First-principles data

According to HISS, an atomically thin sheet of ScI3 (scandium triiodide) (#148) (3L) has an ionization energy of 7.26 eV. According to r²SCAN+SOC, YLuO3(0001) surface (#148) (9.9 Å thick) has an ionization energy of 3.38 eV. At the HISS level, ordered AlP0.5As0.5(110) surface (#122) (3.9 Å thick) shows an ionization energy of 6.67 eV. At the hybrid DFT (HSE06) level, Eu2H3Br(11-20) surface (#164) (7.9 Å thick) shows an ionization energy of 2.85 eV. At the DFT (LDA) level, BaSr2Fe2O6(101) surface (#139) (3.8 Å thick) (remark: not the ground state) shows an ionization energy of 3.79 eV. At the hybrid DFT (HSE06) level, a (10-10) surface slab of Ba2TiMnSe6 (~12 Å thick) (remark: not the ground state) shows an ionization energy of 4.31 eV. At the HSEsol level, RbLiPbCl6(11-20) surface (#149) (13.2 Å thick) shows an ionization energy of 7.42 eV. According to LDA+U+SOC, TlCrVI6(11-20) surface (#149) (3.5 Å thick) (remark: doubtful: a label or description may not fit the structure that was computed) has an ionization energy of 6.03 eV.